Calculated properties

AlB4N3P2 in Fmm2 / r2SCAN+rVV10 / formation energy: -0.4 eV per atom
C18H10Te4 in No. 2 / OFR2 (remark: doubtful: it includes the strain energy of another functional's geometry) / formation energy: 0.2 eV per atom
S5Se3Sn2Ti2 in No. 156 / r2SCAN+D3(BJ) / formation energy: -1.0 eV per atom
YCu4Ga in Cmmm / PET-OMat-S (machine-learned potential) / formation energy: -0.3 eV per atom
Hf4TaTi in No. 38 / PET-OMat-S (machine-learned potential) / formation energy: 0.2 eV per atom
BrCl6Cs2Cu in No. 139 / r2SCAN / formation energy: -1.2 eV per atom
Ni4Pd3 in No. 139 / PET-OMat-S (machine-learned potential) / formation energy: 0.0 eV per atom
As2FeRhSr in No. 5 / HSE06 (remark: doubtful: it includes the strain energy of another functional's geometry) / formation energy: -0.5 eV per atom